| Compound | System | Functional | Remark | Result |
|---|---|---|---|---|
| amorphous Ga-Zn oxide (Ga:Zn = 1:1) | O atom (neighbours Ga at 1.82 Å (which has 4 O), Zn at 1.92 Å (4 O), Zn at 1.97 Å (4 O); 2.42 Å from the defect) at interstitial H (charge 0; as H on metal; nearest metals Zn at 1.8 Å, Zn at 1.9 Å, Zn at 2.2 Å, Zn at 2.6 Å and Zn at 2.8 Å) | DFT-r2SCAN | a learned potential made the glass; the structure isn't a minimum in HSE06; this form is never the stable one in HSE06 | isotropic ¹⁷O hyperfine coupling -39.9 MHz; principal ¹⁷O hyperfine value (smallest in size) -21.4 MHz; principal ¹⁷O hyperfine value (middle in size) -21.8 MHz; principal ¹⁷O hyperfine value (largest in size) -76.7 MHz |
| gaseous Si(nPr)(OMe)3 | name: trimethoxy(propyl)silane | binary-encounter-Bethe (BEB) theory on Hartree-Fock orbitals with an ωB97M-V threshold | not checked against measurements | electron-impact ionization rate coefficient (Maxwellian electrons, kT = 2 eV) 2.6e-16 m³/s; electron-impact ionization rate coefficient (Maxwellian electrons, kT = 3 eV) 2.7e-15 m³/s; electron-impact ionization rate coefficient (Maxwellian electrons, kT = 5 eV) 2.2e-14 m³/s; electron-impact ionization rate coefficient (Maxwellian electrons, kT = 10 eV) 1.3e-13 m³/s |
| am-InGaZnO₄ | Ga atom (bonded to 5 O and 1 H; to 5 O without the defect; 1.86 Å from the defect) at interstitial H (charge -1; as H on metal; nearest metals Zn at 1.7 Å, Ga at 1.9 Å, In at 3.0 Å, In at 3.3 Å and Zn at 3.4 Å) | HSE06 on r²SCAN geometries | such values missed their lab check; a learned potential made the glass; usually not the lowest form at this charge | quadrupole coupling C_Q of ⁷¹Ga 17.2 MHz |
| aqueous-phase reaction between SiH(OH)(NH₂)(SiH₃) and H₂O₂ forming Si(OH)₂(NH₂)(SiH₃) and H₂O | purely implicit solvation in pure water, undissociated molecules at 1 M | ωB97M-V/C-PCM//B3LYP-D4 | checked against only a few measurements | Gibbs energy of reaction at 25 °C -441.4 kJ/mol |
| OH/4H-SiC(0001) (1 OH on every top-layer Si) | F atom (bonded to B) of intact adsorbed BF3, surface coverage 1.02 nm⁻² | HSE06 ΔSCF on r²SCAN+rVV10 geometries | not checked against measurements; an idealized termination | core-level F 1s binding-energy shift (relative to F bonded to B in gaseous BF3) -3.85 eV |
| HNMe2 adsorbed on bare monoclinic HfO2(-111) | adsorbed as the whole molecule, 0.76 per square nanometre | rev-vdW-DF2//r²SCAN+rVV10 | - | adsorption energy (negative if bound) -1.50 eV |
| amorphous In-Ga-Zn oxide (In:Ga:Zn = 4:2:3) | O atom (bonded to 1 In and 2 Ga at 1.92 to 2.17 Å), defect-free, quenched sample 5 | DFT-r2SCAN | such values missed their lab check; a learned potential made the glass | quadrupole coupling C_Q of ¹⁷O 3.94 MHz; field-gradient asymmetry η 0.34 |
| gas-phase reaction [In(nPr)3]2 → 2 In(nPr)3 | - | ωB97M-V//PBE0-D3(BJ) | the dimer is a loose pair | dissociation enthalpy at 298 K 33.8 kJ/mol; Gibbs energy of reaction at 298 K and 1 bar -24 kJ/mol; Gibbs energy of reaction at 500 K and 1 bar -65 kJ/mol; Gibbs energy of reaction at 700 K and 1 bar -107 kJ/mol |
| O-precovered Ru(0001) (9.8 O per nm²) with adsorbed CH₃CC | slab area 1.02 × 10⁻¹⁴ cm² per cell | r²SCAN+rVV10//rev-vdW-DF2 | the same calculation in rev-vdW-DF2 missed its lab check on clean surfaces | formation energy (against CH4(g) and H2(g)) 3.53 eV; change in adsorption energy from the clean surface (positive if weaker) 1.07 eV |
| Si₃₆N₂₂C₂₈H₅₄ model of a-SiCN:H at 39 at% H | reaction Si-C + H2O → Si-OH + H-C of one molecule with one Si-C bond, pre-reaction complex at one representative 1.9 Å Si–C bond, attacked Si coordinated by 1 N and 3 C, leaving C by 1 H and 3 Si at 104°, 110° and 121° to that bond | r²SCAN+rVV10 | the glass is a bond-switching model | distance from the attacked Si to the leaving C 1.90 Å; distance from the attacked Si to the molecule's O 2.93 Å; distance from the molecule's O to the transferred H 0.97 Å; distance from the leaving C to the transferred H 3.28 Å |
| am-Ga₂O₃ | Ga atom (bonded to 5 O; 3.51 Å from the defect) at an O vacancy (charge +2; the missing O was bonded to 3 Ga; nearest metals Ga at 2.4 Å, Ga at 2.5 Å, Ga at 2.6 Å, Ga at 3.5 Å and Ga at 3.5 Å) | HSE06 on r²SCAN geometries | such values missed their lab check; a learned potential made the glass; includes a lasting rearrangement of the glass | quadrupole coupling C_Q of ⁷¹Ga 16.3 MHz |
| clean tungsten (110) surface | MoOCl4 adsorbed on a full inhibitor layer of 3-hexyne (bound by hexyne → C6H9* + ½ H2; 3.4 per nm²), less one molecule per cell,, 1.48 nm² of surface per supercell | transition-state theory on rev-vdW-DF2//r²SCAN+rVV10 | not checked against measurements; with estimated vibrations | Arrhenius activation energy of molecular desorption (400 °C) 2.67 eV; log10 of the rate constant of molecular desorption in s⁻¹ (250 °C) -7.8; log10 of the rate constant of molecular desorption in s⁻¹ (400 °C) -2.0; log10 of the rate constant of molecular desorption in s⁻¹ (550 °C) 1.6 |
| LaAlO₃ perovskite | (111) epilayer, in-plane strain +2%, space group R3̄c, pseudocubic a ≤ b ≤ c, monodomain, strain clamped, T = 0 K | DFT-PBEsol | not checked against measurements | mean static permittivity 28.6; static permittivity normal to the film 30.3; static permittivity along a 28.6; static permittivity along b 28.6; static permittivity along c 28.6 |
| reaction Rh(MeCp)(chd)* → Rh(cyclo[C(CH2)CHCHCHCH])(chd)* + H* on Rh(211) | chd: 1,3-cyclohexadiene | optB88-vdW//rev-vdW-DF2 | this method puts whole depositions too far uphill; a bond is so stretched that an adsorbate may be little more than its pieces | reaction energy (each species adsorbed separately) -1.54 eV |
| the gas-phase reaction Al(C2H5)I2 → AlI2 + C2H5 | - | r²SCAN+rVV10//PBE0-D3(BJ) | not checked against measurements | reaction enthalpy at 298 K 280.8 kJ/mol |
| amorphous In-Ga-Zn oxide (In:Ga:Zn = 2:1:3) | O atom (bonded to 1 In and 3 Zn; 3.92 Å from the defect) at an O vacancy holding one H (charge -1; as H on metal; the missing O was bonded to 2 In and 2 Zn; nearest metals Zn at 1.9 Å, In at 1.9 Å, Zn at 2.3 Å, In at 2.6 Å and Zn at 3.7 Å) | DFT-r2SCAN | not checked against measurements; a learned potential made the glass; it may ionize in a larger cell; metals trap two of the electrons, and in HSE06 such forms are almost never as stable as charge +1; without the cell's charged background, about 0.2 eV higher per unit of positive charge; with the core hole its sign may differ | initial-state O 1s binding-energy shift (relative to its element's mean in the defect-free film) -0.66 eV; initial-state O 1s binding-energy shift (relative to the same atom without the defect) -0.02 eV |